Relaxed structures from a DFT study of C on Si's site next to a vacancy of Si in SiC (F-43m)

They can include metastable forms and reference structures, such as a clean host or a free molecule. Learned potentials proposed many of the starting structures, and made any amorphous part.

A periodic cell (C129Si126, charge -1, net moment 3 μB), relaxed in HSE06:
255
Lattice="-8.6976 8.6976 8.6976 8.6976 -8.6976 8.6976 8.6976 8.6976 -8.6976" pbc="T T T"
Si 6.522 8.699 -6.523
C 9.779 7.604 -5.441
Si 6.519 6.51 -4.362
Si 10.868 6.518 -4.352
Si 8.696 8.695 -4.351
Si 4.346 8.698 -4.344
C 3.262 3.262 -3.263
C 5.435 5.435 -3.263
C 9.777 5.431 -3.269
C 3.263 7.619 -3.261
C 7.608 7.602 -3.27
C 5.438 9.786 -3.262
C 3.261 11.963 -3.259
Si 6.523 4.346 -2.177
Si 10.867 4.347 -2.18
Si 2.173 4.355 -2.172
Si 4.342 6.524 -2.172
Si 8.696 6.519 -2.178
Si 6.52 8.693 -2.177
Si 4.349 10.872 -2.173
Si 2.173 13.047 -2.172
Si 2.157 8.702 -2.145
C 1.174 7.523 -1.151
C 3.263 1.087 -1.087
C 1.088 3.261 -1.087
C 5.441 3.256 -1.086
C 9.783 3.26 -1.089
C 14.127 3.258 -1.091
C 3.273 5.424 -1.081
C 7.61 5.435 -1.087
C 11.955 5.434 -1.09
C 5.436 7.609 -1.087
C 3.269 9.789 -1.088
C 7.609 9.783 -1.088
C 1.092 11.967 -1.083
Si 0 0.001 0
Si 13.042 0.002 0.002
Si 2.175 2.176 0
Si 6.527 2.171 0.001
Si 10.868 2.173 0.001
Si 4.353 4.344 0.001
Si 13.043 4.346 0
Si 0.002 4.353 0.002
Si 8.701 4.351 0
Si 2.17 6.527 0.011
Si 6.521 6.522 0
Si 4.344 8.696 0.002
Si 2.167 10.859 -0.004
Si 2.161 15.207 -0.002
C 7.611 -1.085 1.09
C 11.954 -1.084 1.093
C 16.306 -1.086 1.085
C 1.087 1.087 1.087
C 5.436 1.083 1.09
C 9.782 1.086 1.09
C 14.128 1.089 1.091
C -1.086 3.261 1.089
C 3.265 3.257 1.09
C 7.614 3.261 1.09
C 11.954 3.258 1.088
C 1.095 5.426 1.094
C 5.44 5.432 1.09
C 9.793 5.444 1.087
C 3.271 7.602 1.094
C 7.61 7.61 1.087
C 5.436 9.783 1.089
C 3.269 11.966 1.08
C 1.058 14.108 1.08
C -1.155 7.526 1.154
C 1.171 9.852 1.154
Si -0.049 10.833 2.1
Si 4.346 -2.177 2.177
Si 8.695 -2.168 2.185
Si 13.043 -2.172 2.178
Si 2.17 -0.003 2.174
Si 6.523 0 2.181
Si 10.865 0.002 2.185
Si 0.003 2.176 2.178
Si 4.349 2.172 2.178
Si 8.697 2.174 2.181
Si 13.038 2.176 2.183
Si 2.178 4.346 2.178
Si 6.525 4.348 2.178
Si -2.174 4.354 2.173
Si 10.874 4.351 2.177
Si 0.008 6.533 2.159
Si 4.351 6.519 2.178
Si 8.7 6.527 2.174
Si 2.164 8.69 2.159
Si 6.521 8.694 2.178
Si 4.343 10.871 2.173
Si 2.162 13.033 2.164
Si -0.008 15.21 2.167
C 1.051 11.954 3.228
C -1.097 14.108 3.233
C 11.955 -3.257 3.266
C 7.607 -3.249 3.277
C 5.434 -1.087 3.267
C 9.776 -1.079 3.278
C 14.133 -1.085 3.26
C -1.087 1.088 3.262
C 3.259 1.084 3.262
C 7.609 1.088 3.27
C 11.946 1.09 3.277
C -3.263 3.262 3.262
C 1.096 3.258 3.272
C 5.437 3.26 3.266
C 9.784 3.263 3.267
C -1.08 5.429 3.265
C 3.268 5.43 3.269
C 7.613 5.438 3.262
C 1.093 7.604 3.263
C 5.439 7.601 3.272
C -1.09 9.787 3.255
C 3.268 9.777 3.265
C 3.253 14.128 3.256
Si 13.045 -4.348 4.348
Si -2.175 2.176 4.349
Si -2.17 6.54 4.323
Si 2.175 6.522 4.348
Si 0 8.697 4.333
Si -2.173 10.87 4.338
Si 2.157 10.867 4.323
Si 6.521 10.872 4.349
Si -0.008 13.037 4.333
Si 4.344 13.046 4.346
Si 8.697 -4.347 4.353
Si 6.522 -2.154 4.376
Si 10.867 -2.169 4.362
Si 4.346 0 4.352
Si 8.688 0.01 4.379
Si 2.185 2.172 4.362
Si 6.522 2.175 4.36
Si 10.852 2.175 4.376
Si 0.002 4.348 4.351
Si 4.354 4.344 4.359
Si 8.697 4.352 4.352
Si 6.525 6.512 4.362
Si 4.349 8.695 4.351
C 5.431 -3.262 5.438
C 9.776 -3.263 5.437
C 3.256 -1.091 5.435
C 1.086 1.085 5.438
C 5.425 1.085 5.435
C -1.086 3.261 5.438
C 7.612 3.272 5.435
C -3.26 5.448 5.424
C 1.092 5.432 5.44
C 9.788 5.441 5.435
C -1.086 7.613 5.43
C 3.265 7.605 5.44
C 7.612 7.611 5.438
C -3.26 9.787 5.433
C 1.084 9.783 5.43
C 5.436 9.784 5.438
C -1.09 11.957 5.433
C 3.249 11.957 5.424
C 7.6 -1.05 5.484
C 9.748 1.097 5.484
C 3.282 3.259 5.462
C 5.438 5.415 5.462
Si 8.701 -6.521 6.52
Si 6.522 -4.349 6.525
Si 4.347 -2.173 6.526
Si 2.175 -0.001 6.524
Si -0.002 2.174 6.525
Si 2.18 4.346 6.529
Si -2.174 4.356 6.517
Si -4.348 6.528 6.518
Si 0.001 6.524 6.518
Si 4.351 6.518 6.529
Si 8.698 6.522 6.524
Si -6.52 8.698 6.52
Si -2.173 8.698 6.518
Si 2.173 8.696 6.518
Si 6.523 8.699 6.525
Si -4.347 10.872 6.521
Si -0.001 10.87 6.518
Si 4.341 10.871 6.517
Si 8.693 -2.157 6.552
Si 6.504 0.044 6.594
Si 4.379 2.165 6.558
Si 8.653 2.193 6.594
Si 6.532 4.318 6.558
C 7.612 -7.61 7.61
C 7.606 -3.27 7.609
C 1.086 -1.088 7.609
C 5.427 -1.092 7.614
C 3.257 1.088 7.609
C -3.259 3.267 7.607
C 1.085 3.263 7.613
C -5.435 5.44 7.608
C -1.087 5.44 7.609
C 3.277 5.42 7.617
C 7.609 5.44 7.609
C -7.61 7.611 7.609
C -3.261 7.612 7.609
C 1.092 7.606 7.61
C 5.434 7.612 7.613
C -1.084 9.781 7.61
C 3.257 9.784 7.609
C 7.323 1.374 7.655
C 5.525 3.172 7.729
Si 6.521 -6.521 8.699
Si 2.188 -2.162 8.696
Si 6.536 -2.167 8.693
Si -0.001 0 8.697
Si 4.388 0.041 8.684
Si -2.177 2.176 8.699
Si 2.174 2.176 8.698
C 6.491 2.206 8.686
Si 4.369 4.328 8.714
Si 8.656 4.309 8.684
Si -4.347 4.352 8.697
Si -0.002 4.352 8.7
Si -2.173 6.527 8.698
Si 2.18 6.517 8.702
Si 6.521 6.523 8.698
Si -4.352 8.694 8.698
Si 0.002 8.695 8.699
C 5.552 1.227 9.652
C 7.47 3.145 9.652
C 5.429 -3.27 9.778
C 3.287 -1.059 9.778
C 1.086 1.089 9.783
C -1.089 3.266 9.788
C 3.255 3.268 9.787
C -3.259 5.441 9.786
C 1.084 5.44 9.79
C 5.429 5.443 9.787
C -5.444 7.602 9.785
Si 6.562 0.048 10.798
Si 4.386 2.191 10.831
Si 6.506 4.311 10.831
Si 4.362 -2.162 10.862
Si 2.185 0.007 10.865
Si -0.001 2.175 10.872
Si -2.176 4.357 10.88
Si 2.172 4.352 10.876
C 5.441 -1.051 11.926
C 3.287 1.096 11.93
C 3.266 -3.253 11.954
C 1.093 -1.081 11.955
C -1.088 1.087 11.959
C -3.263 3.262 11.96
C 1.085 3.262 11.958
C 5.432 3.265 11.959
Si 4.348 -4.344 13.044
Si 2.179 -2.17 13.043
Si 0.002 0.001 13.044
Si 4.358 0.007 13.031
Si 2.187 2.178 13.033
C 3.266 -1.08 14.126
C 1.095 1.089 14.125
C -1.089 3.259 14.133

A periodic cell (C129Si126), relaxed in DD-r2SCAN (15.3% exact exchange):
255
Lattice="-8.6887 8.6887 8.6887 8.6887 -8.6887 8.6887 8.6887 8.6887 -8.6887" pbc="T T T"
C 7.598 7.604 -7.596
Si 8.686 6.518 -6.512
Si 6.509 8.689 -6.508
C 7.597 5.434 -5.425
C 7.6 9.77 -5.423
Si 6.506 6.519 -4.337
Si 8.688 8.686 -4.339
C 3.256 3.256 -3.253
C 7.597 3.263 -3.255
C 9.775 5.426 -3.262
C 7.598 7.602 -3.255
C 5.424 9.776 -3.257
C 5.412 5.439 -3.249
Si 4.342 2.172 -2.17
Si 8.686 2.177 -2.17
Si 2.159 4.343 -2.153
Si 10.864 4.345 -2.174
Si 6.506 4.352 -2.17
Si 4.317 6.526 -2.162
Si 8.687 6.514 -2.175
Si 6.51 8.688 -2.171
Si 4.34 10.864 -2.173
Si 2.171 13.035 -2.173
C 3.258 1.083 -1.084
C 7.598 1.092 -1.085
C 11.946 1.087 -1.086
C 1.087 3.248 -1.079
C 5.414 3.271 -1.084
C 9.776 3.263 -1.087
C 14.118 3.252 -1.089
C 7.598 5.433 -1.087
C 3.208 5.467 -1.076
C 5.42 7.604 -1.085
C 9.776 7.599 -1.089
C 3.254 9.783 -1.086
C 7.599 9.774 -1.089
C 5.427 11.948 -1.089
C 1.086 11.952 -1.084
C 1.033 7.886 -0.802
Si -0.001 -0.001 0.003
Si 4.344 -0.001 0.001
Si 8.688 0.003 0
Si 13.033 0.001 -0.001
Si 2.174 2.165 0.006
Si 6.509 2.181 0.001
Si 10.867 2.181 -0.002
Si 0.017 4.329 0.014
Si 8.688 4.349 -0.002
Si 4.321 4.361 0.005
Si 6.51 6.517 -0.001
Si 2.107 6.551 0.03
C 0.007 8.722 0.034
Si 4.333 8.689 0
Si 8.687 8.684 -0.004
Si 2.137 10.835 -0.008
Si 6.512 10.858 -0.004
Si -0.001 13.035 0.003
Si 4.33 13.023 -0.004
C -0.959 7.738 0.979
C 0.973 9.69 1.001
C 3.257 -1.087 1.087
C 11.947 -1.085 1.084
C 1.089 1.081 1.094
C 5.429 1.088 1.086
C 9.778 1.094 1.082
C 14.118 1.086 1.088
C -1.083 3.245 1.099
C 3.255 3.257 1.092
C 7.6 3.266 1.082
C 11.959 3.271 1.084
C 1.082 5.423 1.1
C 5.424 5.432 1.088
C 9.776 5.433 1.084
C 3.254 7.603 1.095
C 7.599 7.599 1.085
C 5.425 9.772 1.084
C 3.232 11.927 1.084
C -1.088 11.955 1.094
C 1.084 14.121 1.088
Si 0.013 6.556 2.143
Si -2.135 8.71 2.143
Si 2.137 8.68 2.147
Si 13.03 -2.17 2.172
Si 2.178 -0.002 2.181
Si 6.518 0.002 2.171
Si 10.863 0.006 2.166
Si 0.002 2.164 2.183
Si 4.348 2.172 2.178
Si 8.691 2.182 2.164
Si 13.036 2.178 2.172
Si 2.173 4.342 2.181
Si 6.514 4.344 2.174
Si -2.162 4.354 2.167
Si 10.866 4.351 2.17
Si 4.34 6.516 2.176
Si 8.688 6.513 2.174
Si 6.512 8.685 2.17
Si -0.018 10.843 2.154
Si 4.332 10.854 2.166
Si -2.176 13.037 2.177
Si 2.165 13.028 2.17
C 9.775 -1.079 3.248
C 7.606 1.099 3.245
C -1.08 5.457 3.236
C -3.23 7.611 3.235
C 3.232 9.772 3.238
C 1.08 11.931 3.243
C 11.945 -3.254 3.256
C 1.087 -1.087 3.263
C 5.429 -1.089 3.252
C 14.103 -1.084 3.272
C 3.27 1.084 3.271
C 11.944 1.092 3.258
C -3.254 3.266 3.255
C 1.089 3.255 3.264
C 5.435 3.255 3.266
C 9.777 3.264 3.255
C 3.259 5.428 3.264
C 7.602 5.424 3.265
C 1.087 7.604 3.264
C 5.427 7.6 3.259
C -1.088 9.782 3.266
C 7.599 9.769 3.253
C 5.422 11.94 3.251
C -3.263 11.951 3.263
C 3.255 14.114 3.256
Si 13.024 -4.34 4.349
Si 2.175 -2.174 4.346
Si 6.519 -2.192 4.336
Si 10.848 -2.154 4.343
Si 8.705 0.014 4.329
Si -2.175 2.174 4.344
Si 10.862 2.18 4.342
Si -4.341 4.35 4.341
Si 0.002 4.355 4.335
Si -2.166 6.524 4.337
Si 2.171 6.516 4.346
Si 6.515 6.514 4.347
Si -4.332 8.692 4.333
Si -0.001 8.692 4.347
Si 4.33 8.685 4.334
Si 8.687 8.687 4.342
Si -2.176 10.865 4.348
Si 2.165 10.858 4.339
Si 6.508 10.852 4.336
Si -0.005 13.028 4.34
Si 4.342 13.028 4.34
Si 4.365 -0.004 4.361
Si 13.009 0.005 4.361
Si 2.178 2.17 4.352
Si 6.527 2.167 4.355
Si 4.348 4.341 4.35
Si 8.691 4.335 4.355
C 9.862 -3.378 5.311
C 7.515 -0.983 5.316
C 5.433 -3.264 5.425
C 3.266 -1.088 5.434
C 1.088 1.084 5.433
C 9.771 1.1 5.424
C -1.087 3.265 5.424
C 3.267 3.253 5.438
C 11.948 3.264 5.428
C -3.254 5.436 5.425
C 1.087 5.43 5.432
C 5.435 5.425 5.436
C 9.776 5.432 5.43
C -5.423 7.604 5.423
C -1.085 7.605 5.432
C 3.256 7.601 5.432
C 7.602 7.602 5.43
C -3.258 9.776 5.432
C 1.084 9.777 5.433
C 5.42 9.77 5.422
C 3.255 11.944 5.426
C 11.896 -1.076 5.467
C 5.465 1.082 5.462
C 7.609 3.236 5.458
Si 6.519 -4.353 6.497
Si 4.357 -2.172 6.517
Si 2.176 -0.002 6.518
Si -0.001 2.174 6.514
Si 4.358 2.166 6.526
Si -2.173 4.347 6.514
Si 2.175 4.34 6.518
Si 6.523 4.337 6.524
Si -4.342 6.518 6.514
Si 0 6.516 6.518
Si 4.346 6.514 6.518
Si 8.689 6.517 6.517
Si -6.514 8.688 6.513
Si -2.172 8.69 6.518
Si 2.171 8.689 6.518
Si 6.512 8.688 6.513
Si 4.34 10.858 6.513
Si 6.576 -0.018 6.577
Si 10.796 0.029 6.551
Si 8.702 2.142 6.556
C 3.266 -3.255 7.601
C 5.44 -1.084 7.605
C 3.263 1.084 7.605
C 5.458 3.235 7.612
C 1.086 3.256 7.602
C -5.432 5.432 7.601
C -1.087 5.43 7.603
C 3.266 5.422 7.604
C 7.604 5.432 7.605
C -7.602 7.603 7.602
C -3.259 7.602 7.603
C 1.086 7.602 7.604
C 5.43 7.603 7.603
C 7.601 9.773 7.602
C 7.515 -3.373 7.706
C 7.73 0.979 7.738
Si 6.518 -6.518 8.691
Si 4.365 -4.328 8.685
Si 2.176 -2.171 8.687
Si 6.576 -2.112 8.671
Si 4.351 0.002 8.691
Si 6.554 2.142 8.71
Si 2.173 2.169 8.688
Si -0.001 4.342 8.687
Si 4.357 4.333 8.692
Si -6.518 6.517 8.689
Si -2.176 6.513 8.688
Si 2.175 6.513 8.689
Si 6.516 6.518 8.69
C 5.465 -3.227 9.771
C 3.263 -1.084 9.773
C 1.086 1.08 9.768
C 5.431 1.09 9.779
C -1.09 3.253 9.769
C 3.259 3.257 9.775
C -3.268 5.422 9.771
C 1.085 5.429 9.773
C 5.431 5.432 9.776
C -1.088 7.602 9.773
Si 4.358 -2.163 10.855
Si 2.173 -0.001 10.858
Si -0.004 2.162 10.851
Si 4.345 2.174 10.863
Si -2.18 4.336 10.852
Si 2.17 4.343 10.86
Si -4.349 6.513 10.858
Si -0.002 6.515 10.858
C 3.267 -3.251 11.942
C 1.086 -1.087 11.945
C 3.259 1.086 11.946
C 1.083 3.243 11.932
C -1.093 5.421 11.934
Si 2.175 -2.171 13.029
Si 2.17 2.172 13.032
Si -0.025 4.325 13.014
C 1.085 1.084 14.118
C -1.093 3.245 14.11
Si -0.002 2.169 15.204

A periodic cell (C129Si126, charge -1, net moment 3 μB), relaxed in DD-r2SCAN (15.3% exact exchange):
255
Lattice="-8.6887 8.6887 8.6887 8.6887 -8.6887 8.6887 8.6887 8.6887 -8.6887" pbc="T T T"
C 9.768 7.596 -5.435
Si 6.512 6.504 -4.357
Si 10.856 6.512 -4.347
Si 4.341 8.689 -4.339
Si 8.687 8.686 -4.346
C 3.258 3.259 -3.259
C 5.429 5.429 -3.259
C 9.767 5.425 -3.265
C 3.259 7.61 -3.258
C 7.6 7.594 -3.266
C 5.432 9.776 -3.259
C 3.257 11.951 -3.255
Si 6.516 4.342 -2.174
Si 10.855 4.343 -2.177
Si 2.171 4.35 -2.169
Si 4.337 6.517 -2.169
Si 8.687 6.513 -2.175
Si 6.513 8.684 -2.175
Si 4.344 10.861 -2.17
Si 2.17 13.034 -2.169
Si 2.154 8.693 -2.143
C 1.174 7.514 -1.152
C 3.259 1.086 -1.086
C 11.942 1.086 -1.087
C 1.086 3.257 -1.085
C 5.435 3.253 -1.085
C 9.772 3.257 -1.087
C 14.112 3.255 -1.089
C 3.269 5.419 -1.08
C 7.602 5.429 -1.086
C 11.942 5.429 -1.088
C 5.43 7.601 -1.085
C 9.773 7.602 -1.087
C 3.265 9.779 -1.087
C 7.601 9.773 -1.086
C 1.09 11.955 -1.082
Si -0.001 0.001 0
Si 8.69 -0.003 0.001
Si 13.028 0.002 0.002
Si 2.173 2.173 0.001
Si 6.519 2.168 0.001
Si 10.856 2.171 0.001
Si 0.001 4.349 0.002
Si 4.348 4.34 0.001
Si 8.691 4.347 0.001
Si 13.029 4.342 0
Si 2.167 6.521 0.011
Si 6.514 6.515 0.001
Si 4.339 8.687 0.002
Si 8.687 8.688 0
Si 2.164 10.847 -0.004
Si 2.159 15.192 -0.002
C 7.602 -1.084 1.09
C 11.942 -1.083 1.092
C 16.289 -1.085 1.085
C 1.085 1.086 1.087
C 5.43 1.083 1.089
C 9.772 1.085 1.09
C 14.113 1.087 1.09
C -1.086 3.257 1.088
C 3.261 3.254 1.089
C 7.605 3.258 1.089
C 11.941 3.255 1.087
C 1.093 5.42 1.093
C 5.434 5.426 1.089
C 9.781 5.438 1.087
C 3.267 7.594 1.093
C 7.602 7.602 1.087
C 5.43 9.773 1.088
C 3.265 11.954 1.08
C 1.058 14.095 1.08
C -1.156 7.517 1.155
C 1.17 9.843 1.155
Si -0.048 10.821 2.1
Si 4.341 -2.175 2.175
Si 8.686 -2.165 2.183
Si 13.029 -2.17 2.176
Si 2.168 -0.003 2.172
Si 6.516 0 2.179
Si 10.853 0.002 2.183
Si 15.203 0.001 2.172
Si 0.002 2.174 2.176
Si 4.344 2.17 2.176
Si 8.687 2.172 2.179
Si 13.024 2.173 2.18
Si -2.172 4.35 2.171
Si 2.175 4.342 2.176
Si 6.517 4.343 2.176
Si 10.862 4.346 2.175
Si 0.007 6.526 2.157
Si 4.345 6.513 2.176
Si 8.69 6.52 2.172
Si 2.161 8.68 2.157
Si 6.514 8.685 2.176
Si 4.338 10.86 2.171
Si 2.159 13.02 2.162
Si -0.008 15.194 2.165
C 1.051 11.942 3.226
C -1.096 14.094 3.231
C 11.942 -3.254 3.262
C 7.599 -3.246 3.273
C 5.428 -1.086 3.264
C 9.765 -1.078 3.275
C 14.118 -1.084 3.257
C -1.087 1.086 3.258
C 3.255 1.083 3.259
C 7.6 1.087 3.266
C 11.934 1.089 3.273
C -3.26 3.259 3.259
C 1.094 3.255 3.268
C 5.431 3.256 3.262
C 9.773 3.26 3.264
C -1.08 5.424 3.262
C 3.263 5.424 3.266
C 7.604 5.433 3.259
C 1.091 7.596 3.26
C 5.433 7.594 3.268
C -1.089 9.776 3.252
C 3.264 9.767 3.262
C 7.601 9.774 3.258
C 3.249 14.114 3.253
Si 8.688 -4.342 4.349
Si 13.031 -4.343 4.343
Si 4.341 0 4.348
Si -2.173 2.173 4.345
Si 0.001 4.344 4.347
Si 8.687 4.347 4.348
Si -2.168 6.532 4.32
Si 2.172 6.515 4.344
Si -0.001 8.688 4.329
Si 4.344 8.687 4.347
Si -2.171 10.859 4.334
Si 2.155 10.856 4.32
Si 6.514 10.861 4.345
Si -0.008 13.023 4.329
Si 4.339 13.033 4.342
Si 6.514 -2.153 4.371
Si 10.855 -2.167 4.358
Si 8.678 0.01 4.374
Si 2.181 2.17 4.357
Si 6.515 2.173 4.356
Si 10.841 2.173 4.371
Si 4.348 4.339 4.354
Si 6.518 6.507 4.357
C 5.425 -3.258 5.433
C 9.766 -3.26 5.431
C 3.253 -1.09 5.429
C 1.084 1.084 5.432
C 5.419 1.084 5.43
C -1.086 3.257 5.433
C 7.603 3.268 5.43
C -3.257 5.442 5.42
C 1.09 5.427 5.435
C 9.777 5.435 5.429
C -1.085 7.605 5.425
C 3.261 7.597 5.435
C 7.604 7.603 5.432
C -3.257 9.777 5.427
C 1.083 9.773 5.425
C 5.43 9.774 5.433
C -1.089 11.945 5.427
C 3.246 11.945 5.42
C 7.592 -1.05 5.477
C 9.738 1.096 5.478
C 3.277 3.256 5.455
C 5.432 5.41 5.455
Si 8.692 -6.514 6.514
Si 6.515 -4.345 6.519
Si 4.342 -2.171 6.519
Si 8.683 -2.155 6.546
Si 2.172 -0.001 6.517
Si -0.002 2.172 6.518
Si 2.176 4.342 6.523
Si -2.173 4.351 6.511
Si -4.344 6.521 6.511
Si 0 6.517 6.512
Si 4.345 6.511 6.523
Si 8.688 6.516 6.517
Si -6.514 8.689 6.513
Si -2.171 8.689 6.511
Si 2.17 8.687 6.512
Si 6.516 8.69 6.518
Si -4.343 10.861 6.515
Si -0.001 10.859 6.511
Si 4.337 10.86 6.511
Si 6.497 0.041 6.586
Si 4.372 2.163 6.55
Si 8.646 2.191 6.586
Si 6.525 4.315 6.55
C 7.603 -7.602 7.602
C 7.597 -3.266 7.602
C 5.421 -1.091 7.606
C 3.253 1.087 7.602
C 7.32 1.368 7.645
C -3.256 3.264 7.6
C 1.083 3.259 7.605
C -5.43 5.434 7.6
C -1.087 5.434 7.602
C 3.272 5.415 7.609
C 7.601 5.434 7.602
C -7.603 7.603 7.602
C -3.258 7.604 7.602
C 1.089 7.598 7.603
C 5.428 7.604 7.605
C -1.084 9.771 7.602
C 5.513 3.174 7.715
Si 6.514 -6.514 8.69
Si 2.184 -2.16 8.687
Si 6.529 -2.165 8.685
Si 4.381 0.039 8.675
Si -2.175 2.174 8.69
Si 2.171 2.174 8.689
C 6.485 2.202 8.676
Si -4.343 4.347 8.689
Si -0.003 4.348 8.691
Si 4.363 4.325 8.705
Si 8.648 4.306 8.675
Si -2.172 6.52 8.69
Si 2.177 6.511 8.693
Si 6.513 6.516 8.689
Si -4.348 8.685 8.689
C 5.541 1.22 9.647
C 7.468 3.147 9.647
C 5.423 -3.266 9.769
C 3.282 -1.059 9.768
C 1.084 1.087 9.773
C -1.089 3.263 9.779
C 3.251 3.265 9.777
C -3.256 5.435 9.776
C 1.082 5.435 9.78
C 5.423 5.437 9.777
C -5.439 7.595 9.775
Si 6.555 0.047 10.789
Si 4.379 2.189 10.821
Si 6.499 4.308 10.821
Si 4.356 -2.16 10.851
Si 2.182 0.007 10.854
Si -0.002 2.173 10.861
Si 2.169 4.347 10.865
Si -2.174 4.352 10.869
C 3.262 -3.251 11.942
C 1.091 -1.081 11.943
C 5.435 -1.052 11.915
C 3.282 1.095 11.919
C -3.26 3.259 11.948
C 1.083 3.258 11.946
C 5.426 3.261 11.946
Si 4.343 -4.34 13.031
Si 2.176 -2.168 13.03
Si 0.002 0.001 13.031
Si 4.353 0.007 13.017
Si 2.184 2.176 13.02
C 3.262 -1.079 14.112
C 1.093 1.087 14.111
C -1.089 3.256 14.119
